Computed values

DFT-PBE run on Ruddlesden-Popper Ba2PbO4 (space group No. 139) finished: lattice constant a = 4.392 Å, lattice constant c = 13.43 Å, density = 7.001 g/cm³, mean distance to the nearest neighbour = 2.305 Å, shortest distance between two atoms = 2.186 Å [lab value: a = 4.296, c = 13.3 Å (K2NiF4 type), density 7.34 g/cm³ (tetragonal)]
DFT-PBE run on Ni (space group No. 166), +1.6% biaxial strain in the (111) plane finished: lattice constant a = 2.526 Å, lattice constant c = 6.031 Å